Simulation summary

Calculations on Ga4NPAs2 [I-42m] with DFT-HSE06 yield a calculated band gap of 1.01 eV.
With DFT (LDA), we obtain for the (100) surface of BaAu2SnSb [I-4m2] (4.7 Å film) a calculated band gap of 0.00 eV.
With r2SCAN+D3(BJ), we obtain for an isolated sheet of orthorhombic InGaSe3 [Cmc21] (1-layer) a calculated band gap of 1.81 eV.
With PBEsol+DMFT, we obtain for a cubic Rh3Ni(1 1 1) slab [Pm-3m] (10.7 Å thick film) a calculated band gap of 0.00 eV.